Computed values

formula & symmetry & case & method & net magnetization [Bohr magnetons per atom] \\
\hline
Ni2PdCo2 & R-3m, No. 166 & under 5 GPa & DFT (PBE) & 1.0 \\